At the RPBE ΔSCF on r²SCAN+rVV10 geometries level, a surface Ru atom (bonded to 9 Ru, and to O of the adsorbate; 0.1 Å above the adsorbate-free surface's top heavy atom) beside intact adsorbed SiMe3(OMe) on bare Ru(0001) slab (at a coverage of 0.99/nm²) (remark: its lab check passed, but had no case like this) shows a core-level Ru 3d5/2 binding energy (from the Fermi level, calibrated to one measured line) of 279.76 eV and a core-level Ru 3d5/2 binding-energy shift (relative to the substrate's own line) of -0.24 eV. According to rev-vdW-DF2, Hf(OtBu)4 adsorbed on TiN(111), with a full layer of O in the places of the next N (undissociated, 0.68 molecules/nm²) (remark: an idealized termination; a bond of the surface opens) has a shortest bond from adsorbate O to surface Ti of 2.02 Å. At the B2GP-PLYP-D3(BJ)//ωB97X-D3(BJ) level, the gas-phase dissociative ionization e⁻ + GeHMe2 → GeMe2 + H⁺ + 2 e⁻ (remark: not checked against measurements; a structure keeps a stray imaginary mode) shows a thermochemical threshold energy at 0 K of 15.83 eV. According to DFT-r2SCAN, an extra Ru atom in OSG (SiCOH) with a CH3:Si ratio of 1:3 (charge state +1, averaged over cells) (remark: the glass is a bond-switching model) has a Bader charge of Ru (at the transition state of migration) of 0.78 e, a net spin moment (at the transition state of migration) of 3 μB, a distance from Ru to its nearest atom (at the transition state of migration) of 2.18 Å and a strain energy of the glass (at the transition state of migration) of 0.48 eV. At the DFT-HSE06 level, an O atom (bonded to 2 Si at 1.66 to 1.68 Å and 1 Hf at 2.74 Å; 0.8 Å into the amorphous SiO2 from the SiO2/HfO2 interface nearest the channel's lower face) in a stack of Al-doped HfO2/SiO2 on Si(001) (remark: one small model of the interface) shows an intrinsic-atomic-orbital (IAO) charge of O (ground state) of -0.91 e. According to rev-vdW-DF2, the surface reaction Ta(NH2)Br2(a) → Ta(NH2)Br(a) + Br(a) on the N termination of ε-TaN(10-11) has a Ta-Br distance in the transition state (breaking bond) of 3.02 Å, a magnitude of the transition state's imaginary frequency (rigid slab) of 32 cm-1, a net Bader charge on the adsorbate in the transition state of 0.06 e and a zero-point correction to the forward barrier of 0.01 eV. According to LAK, single missing O atom in a stack of amorphous SiO2 between two TaN(001) electrodes with 4.0 further O atoms per nm² (distance to the outermost electrode plane 2.0 Å, interface 2, neighbours: 1 Si, 1 Ta, sheet density 8.0×10¹³ cm⁻²) (remark: one site in one model; not checked against measurements) has a formation energy at the electrode's Fermi level (against O2 molecules) of 5.80 eV and an energy to move this site's O to the nearer interface (negative if favourable) of 1.97 eV. At the harmonic transition-state theory on RPBE//rev-vdW-DF2 level, the elementary step CH2NCH2* + * → CH2N* + CH2* on tetragonal WSi2(112) with Si termination (remark: the surface itself rearranges) shows a log10 of the forward rate constant in s⁻¹ (200 °C) of -7.9, a log10 of the forward rate constant in s⁻¹ (300 °C) of -4.2, a log10 of the forward rate constant in s⁻¹ (400 °C) of -1.5 and a log10 of the backward rate constant in s⁻¹ (300 °C, per site at unit coverages) of -3.8. According to LAK on r²SCAN geometries, an In atom (bonded to 5 O; 3.86 Å from the defect) at interstitial H (charge +1; as a hydroxyl; nearest metals Zn at 2.3 Å, Zn at 2.4 Å, Zn at 2.4 Å, In at 2.5 Å and Zn at 2.6 Å) in a-InGaZnO (In:Ga:Zn = 1:1:4) (remark: such values missed their lab check, which had only other elements; a learned potential made the glass; includes a lasting rearrangement of the glass) has a quadrupole coupling C_Q of ¹¹⁵In of 313 MHz. At the CCSD(T)//ωB97X-D3(BJ) level, the gas-phase dissociative ionization e⁻ + TeCl(NEtMe) → TeCl + NEtMe⁺ (rearranged) + 2 e⁻ (remark: not checked against measurements) shows a thermochemical threshold energy at 0 K of 7.24 eV. According to r²SCAN+rVV10, the reaction HF(g) → HF(surface, split or whole) on rearranged form of amorphous SiO2 with free OH, after adsorbing 4.1 HF per nm² (1.45 nm² cell) (remark: not checked against measurements; a rebuilt layer, which a real surface needn't reach; its edge-sharing tetrahedra may be unusually reactive; one patch of a glass that a learned potential made) has a mean reaction energy (from zero up to this coverage) of -1.43 eV and a mean reaction energy (from 2.8 per nm² up to this coverage) of -0.85 eV. According to DFT-r2SCAN, a Ga atom (bonded to 4 O; 2.65 Å from the defect) at an O vacancy holding one H (charge -1; as H on metal; the missing O was bonded to 3 Ga; nearest metals Ga at 1.6 Å, Ga at 1.6 Å, Ga at 2.1 Å, Ga at 3.3 Å and Ga at 3.4 Å) in amorphous Ga2O3 (remark: not checked against measurements; a learned potential made the glass; metals trap two of the electrons, and in HSE06 such forms are almost never as stable as charge +1; without the cell's charged background, about 0.2 eV higher per unit of positive charge; with the core hole its sign may differ) has an initial-state Ga 1s binding-energy shift (relative to its element's mean in the defect-free film) of -0.09 eV and an initial-state Ga 1s binding-energy shift (relative to the same atom without the defect) of -0.05 eV. At the a collision-limit estimate on ωB97M-V//PBE0-D3(BJ) level, the gas-phase reaction Hf(SiH3)(OMe)3 → Hf(OMe)3 + SiH3 (remark: not checked against measurements) shows a log10 of an upper bound on the high-pressure rate constant in s⁻¹ (200 °C) of -11.7, a log10 of an upper bound on the high-pressure rate constant in s⁻¹ (300 °C) of -6.3 and a log10 of an upper bound on the high-pressure rate constant in s⁻¹ (400 °C) of -2.4. According to r²SCAN + T-matrix and Boltzmann transport, Ge substituting for P in zinc-blende gallium phosphide (q = -1, without phonon-carrier scattering) (remark: this method missed its lab check on dopants that give free carriers; the defect's scattering is probably a little low) has a lattice thermal conductivity at 300 K (1e17 defects/cm³) of 104 W/(m K), a lattice thermal conductivity at 300 K (1e18 defects/cm³) of 102 W/(m K), a lattice thermal conductivity at 300 K (1e19 defects/cm³) of 92.8 W/(m K), a lattice thermal conductivity at 300 K (1e20 defects/cm³) of 60.2 W/(m K) and a lattice thermal conductivity at 300 K (1e21 defects/cm³) of 28.7 W/(m K). At the RPBE//rev-vdW-DF2 level, the reaction C6H6* → cyclo[CCHCHCHCHCH]* + H* on Si-terminated hexagonal MoSi2(10-11) shows an energy of the transition state relative to the gas-phase reactant of 1.27 eV. According to PBE0-D3(BJ)//ωB97X-D3(BJ), gaseous CCl2Br2 (name: dibromodichloromethane) (remark: not checked against measurements) has a vertical electron affinity of 0.51 eV, an adiabatic electron affinity of 1.57 eV and an anion vertical detachment energy of 2.90 eV.